| Formula | Space group | System | Method | Result | lab value |
|---|---|---|---|---|---|
| AlGeO3 | P-31m | - | r²SCAN+rVV10 | crystallographic density Dx 4.23 g/cm^3; energy relative to competing phases 37 meV atom⁻¹; cohesive energy of the solid 5.76 eV atom⁻¹ | - |
| Ni₇Pd₅ | C2/m | - | r2SCAN | crystallographic density Dx 10.32 g/cm^3; energy relative to competing phases 68 meV atom⁻¹; cohesive energy of the solid 4.37 eV atom⁻¹; electronic DOS g(EF) 0.92 per eV per atom | - |
| BaCaCu | Cmcm | - | r²SCAN+rVV10 | crystallographic density Dx 3.72 g/cm^3; energy relative to competing phases 36 meV atom⁻¹; cohesive energy of the solid 2.88 eV atom⁻¹; electronic DOS g(EF) 0.65 per eV per atom | - |
| Dy₃Sb₂Se | Immm | - | r²SCAN+rVV10 | crystallographic density Dx 8.23 g/cm^3; energy relative to competing phases -1 meV atom⁻¹; electronic DOS g(EF) 0.27 per eV per atom | - |
| AcCuGa6 | P4/mmm | - | r2SCAN | crystallographic density Dx 7.66 g/cm^3; energy relative to competing phases -14 meV atom⁻¹; cohesive energy of the solid 3.47 eV atom⁻¹; electronic DOS g(EF) 0.20 per eV per atom | - |
| LuMn₆Al₆ | Imm2 | - | r2SCAN | crystallographic density Dx 5.56 g/cm^3; energy relative to competing phases 38 meV atom⁻¹; cohesive energy of the solid 3.79 eV atom⁻¹; electronic DOS g(EF) 0.47 per eV per atom | - |
| Zr₂Be₂Zn | Cmmm | - | r2SCAN | crystallographic density Dx 5.70 g/cm^3; energy relative to competing phases -2 meV atom⁻¹; cohesive energy of the solid 4.34 eV atom⁻¹; electronic DOS g(EF) 0.49 per eV per atom | - |
| TaCd8Zn7Si16P32 | I-4 | - | r²SCANh | crystallographic density Dx 3.84 g/cm^3; energy relative to competing phases 63 meV atom⁻¹ | - |
| Hf₅BN₄ | I4/m | - | r2SCAN | crystallographic density Dx 13.23 g/cm^3; energy relative to competing phases -1 meV atom⁻¹; cohesive energy of the solid 7.43 eV atom⁻¹; electronic DOS g(EF) 0.23 per eV per atom | - |
| Y₂B₄C | Immm | - | r2SCAN | crystallographic density Dx 4.75 g/cm^3; energy relative to competing phases -6 meV atom⁻¹; cohesive energy of the solid 6.45 eV atom⁻¹; electronic DOS g(EF) 0.22 per eV per atom | - |
| Ti₅Ir | Cmmm | - | PBEsol | crystallographic density Dx 7.67 g/cm^3; energy relative to competing phases 71 meV atom⁻¹; electronic DOS g(EF) 1.75 per eV per atom | - |
| barium hypomanganate | R3̄m | - | r²SCAN+U | crystallographic density Dx 5.33 g/cm^3; energy relative to competing phases 0 meV atom⁻¹ | density = 5.25 g/cm³ |
| PbGeS₃ | P2₁/c | - | r²SCAN+rVV10 | crystallographic density Dx 5.02 g/cm^3; energy relative to competing phases -14 meV atom⁻¹; cohesive energy of the solid 3.82 eV atom⁻¹ | density = 5.05 g/cm³ (monoclinic) |
| Bi8OsSb3S16Br4 | P-1 | - | r²SCANh | crystallographic density Dx 6.26 g/cm^3; energy relative to competing phases 78 meV atom⁻¹ | - |
| Gd₂Mo₄O₁₅ | P2₁/c | - | r²SCAN+U | crystallographic density Dx 4.55 g/cm^3; energy relative to competing phases 3 meV atom⁻¹ | - |
| HgGa₂Se₂ | R3̄m | - | r²SCAN+D4 | crystallographic density Dx 6.18 g/cm^3 | - |
| C3A | P1 | - | r2SCAN | crystallographic density Dx 2.73 g/cm^3; energy relative to competing phases 122 meV atom⁻¹; cohesive energy of the solid 5.94 eV atom⁻¹ | Ca3Al2O6 (cubic, Pa-3): density = 3.038 g/cm³ (298 K) |
| Cr₄Sn₃AsP₈O₃₂ | Cm | - | r²SCAN+U | crystallographic density Dx 4.03 g/cm^3; energy relative to competing phases 117 meV atom⁻¹; electronic DOS g(EF) 0.17 per eV per atom | - |
| Y₁₆CuZn₇S₃₂ | P4̄3m | - | r²SCANh | crystallographic density Dx 3.74 g/cm^3; energy relative to competing phases 72 meV atom⁻¹ | - |
| YTi₇Nb₈C₁₆ | P1̄ | - | r2SCAN | crystallographic density Dx 6.40 g/cm^3; energy relative to competing phases 41 meV atom⁻¹; cohesive energy of the solid 7.34 eV atom⁻¹; electronic DOS g(EF) 0.30 per eV per atom | - |
| SrTa2O6 | Pbam | - | r2SCAN | crystallographic density Dx 7.54 g/cm^3; cohesive energy of the solid 7.13 eV atom⁻¹ | - |
| Ca₃Sb₂Te₂S₄ | R3̄m | - | r²SCAN+rVV10 | crystallographic density Dx 4.30 g/cm^3; energy relative to competing phases 31 meV atom⁻¹; cohesive energy of the solid 4.10 eV atom⁻¹ | - |
| Dy₂Zr₂N₃ | C2/m | - | r2SCAN | crystallographic density Dx 8.46 g/cm^3; energy relative to competing phases 39 meV atom⁻¹; electronic DOS g(EF) 0.33 per eV per atom | - |
| G-phase Mg₆Ni₁₆Si₇ | - | - | r²SCAN+rVV10 | crystallographic density Dx 6.09 g/cm^3; energy relative to competing phases -57 meV atom⁻¹; cohesive energy of the solid 4.78 eV atom⁻¹; electronic DOS g(EF) 0.58 per eV per atom | - |
| TiWB2 | Amm2 | - | r2SCAN | crystallographic density Dx 10.28 g/cm^3; energy relative to competing phases 12 meV atom⁻¹; cohesive energy of the solid 7.07 eV atom⁻¹; electronic DOS g(EF) 0.18 per eV per atom | - |
| Pr3SnN | Pm-3m | - | r2SCAN | crystallographic density Dx 7.14 g/cm^3; energy relative to competing phases -23 meV atom⁻¹; electronic DOS g(EF) 0.58 per eV per atom | - |
| BaPd₃Hg₂ | Pmmm | spin-restricted | r2SCAN | crystallographic density Dx 10.76 g/cm^3; cohesive energy of the solid 3.07 eV atom⁻¹; electronic DOS g(EF) 0.307 per eV per atom | - |
| MgHf₂Pt₂ | P4/mbm | - | r2SCAN | crystallographic density Dx 13.44 g/cm^3; energy relative to competing phases 42 meV atom⁻¹; cohesive energy of the solid 6.12 eV atom⁻¹; electronic DOS g(EF) 0.63 per eV per atom | - |
| lanthanum pyrosilicate | C2/m | - | r²SCAN+rVV10 | crystallographic density Dx 4.63 g/cm^3; energy relative to competing phases 77 meV atom⁻¹; cohesive energy of the solid 6.92 eV atom⁻¹ | La2Si2O7 (type G (pseudo-orthorhombic, P21/n), P21/c): density = 4.61 g/cm³ (powder, 293 K, pycnometer) |
| K2ZnGe2O6 | C2221 | - | r2SCAN | crystallographic density Dx 3.78 g/cm^3; energy relative to competing phases -17 meV atom⁻¹; cohesive energy of the solid 4.45 eV atom⁻¹ | - |
| Y₁₆PdAl₁₅O₄₈ | P1̄ | - | r²SCAN0 | crystallographic density Dx 5.53 g/cm^3; energy relative to competing phases 17 meV atom⁻¹ | - |
| Sr₆Ga₇O₁₆ | I4̄3d | - | r2SCAN | crystallographic density Dx 4.16 g/cm^3; energy relative to competing phases 30 meV atom⁻¹; cohesive energy of the solid 5.14 eV atom⁻¹; electronic DOS g(EF) 0.07 per eV per atom | - |